Simulation summary

| Compound | Space group | System | experiment | Functional | Calculated VBM–CBM gap [eV] |
|---|---|---|---|---|---|
| ordered SrS0.25Se0.75 | Cmmm, #65 | - | - | HSE06 hybrid DFT | 3.15 |
| Ga3BNAs3 | Cm | - | - | GGA-PBEsol | 0.00 |
| ordered AlP0.8As0.2 | I-4m2, #119 | uniaxial [100] strain of -2.4% | - | SCAN | 1.58 |
| AlNi3Pt4 | I4/mmm, #139 | - | - | HSE06 hybrid DFT | 0.00 |
| ordered Cs0.5Rb0.5Na2CuS2 | Cmmm, #65 | - | - | evGW0@r2SCAN | 3.93 |
| scheelite SrWO4 | I41/a, #88 | uniaxial [110] strain of -1.5% | - | optB86b-vdW | 4.50 |
| InGa2Bi3 | I-4m2, #119 | - | - | HSE06 hybrid DFT | 0.00 |
| CsAuCdSe2 | Cmme | +1.5% biaxial strain in the (001) plane | - | RS-DDH | 3.14 |
| wurtzite GaN | P63mc | +1.2% uniaxial strain along [1-100] | unstrained GaN (wurtzite, P63mc): band gap 3.4 eV (at Γ) | WC | 1.88 |
| Ca3AgMg2 | P4/mmm, #123 | - | - | GAM | 0.00 |
| SrSiAs2 | I-42d | - | - | HSE06 hybrid DFT | 1.45 |
| graphite (C) | P63/mmc | - | band gap 0.0 eV (graphite, 0 K) | HSE03 | 0.00 |
| K4HClBr2 | P2/m, #10 | - | - | HSE06 hybrid DFT | 4.80 |
| CsNaCdTe2 | I-4m2, #119 | - | - | HSE06 hybrid DFT | 1.97 |
| NbSi2 | Cmcm, #63 | (001) biaxial strain, ε∥ = +2.4%, ε⊥ = 0 | unstrained NbSi2 (P6222): band gap 0 eV (a metal, no gap) | rSCAN | 0.00 |
| SiH4 | C2/c, #15 | 8 GPa | - | HSE06 hybrid DFT | 5.00 |